| crystal | system | method | remark | ²⁹Si isotropic hf coupling (A<sub>xx</sub> + A<sub>yy</sub> + A<sub>zz</sub>)/3 [MHz] | silicon-29 dipolar hyperfine coupling constant (A∥ − A<sub>iso</sub>)/2 [MHz] |
|---|---|---|---|---|---|
| Si | hydrogen–platinum complex (H<sub>i</sub>–Pt<sub>Si</sub>), charge 0, spin 1/2, about Cs symmetry, nucleus: Si with 3 Si at 2.33 to 2.38 Å, 1 H at 2.35 Å and 1 Pt at 2.37 Å, 2.37 Å from the atom with the most spin, mean of 2 alike | hybrid DFT (HSE06) | the isotropic part lacks core polarization | -58.3 | -20.1 |
| 4H-SiC | fluorine–fluorine complex (F<sub>i</sub>–F<sub>C</sub>), 4H polytype, charge +1, spin 1/2, on the quasi-cubic site of C, about C1 symmetry, nucleus: Si with 1 F at 1.80 Å and 3 C at 1.83 to 1.85 Å, 3.63 Å from the atom with the most spin | DD-PBE0 on HSE06 geometries | probably depends on the cell's size; the isotropic part lacks core polarization | -33.7 | -17.7 |